Calculated properties

Q: What does r2SCAN+rVV10 give for C10H8N2O (space group P-1, No. 2)?
A: The nearest-neighbour bond length d(C–H) is 1.08 Å, the nearest-neighbour bond length d(C–N) is 1.16 Å, the nearest-neighbour bond length d(C–O) is 1.35 Å and the C–C nearest-neighbor distance is 1.36 Å.